Computed values

trigonal Ni2Ga2Ge (space group P-3m1, trigonal); SevenNet-0 (machine-learned potential); minimum optical phonon frequency ω_min at the Γ point (imaginary modes negative): 90.21 cm^-1
orthorhombic InAl3AsBi3 (space group Amm2, orthorhombic); PET-MAD-S 1.6 (machine-learned potential); minimum optical phonon frequency ω_min at the Γ point (imaginary modes negative): 35.26 cm^-1; κl,avg (300 K): 12.19 W/(m K); directionally averaged lattice thermal conductivity at 300 K without isotope scattering: 12.19 W/(m K)
monoclinic NaLiAu2Pb2Te4 (space group P2, monoclinic), uniaxially strained by -3% along [100], zero transverse strain; PET-OMat-S (machine-learned potential); minimum optical phonon frequency ω_min at the Γ point (imaginary modes negative): 28.23 cm^-1
rhombohedral PtNi (space group R-3m, rhombohedral), -0.5% biaxial strain parallel to (11-20); MEAM (force field); minimum optical phonon frequency ω_min at the Γ point (imaginary modes negative): 140.2 cm^-1
Si4GeSn3 (space group Pmm2); MACE-MPA-0 (machine-learned potential); minimum optical phonon frequency ω_min at the Γ point (imaginary modes negative): 63.64 cm^-1
rhombohedral CdLu2SiO6 (space group R-3, rhombohedral); HSE06; minimum optical phonon frequency ω_min at the Γ point (imaginary modes negative): 109.1 cm^-1
rhombohedral Ti2CoAl3 (space group R-3m, rhombohedral), at the lattice parameters of Ti2AgAl3; SevenNet-0 (machine-learned potential); minimum optical phonon frequency ω_min at the Γ point (imaginary modes negative): -77.62 cm^-1
orthorhombic SrPtNi (space group Imma, orthorhombic); r²SCAN; minimum optical phonon frequency ω_min at the Γ point (imaginary modes negative): 86.65 cm^-1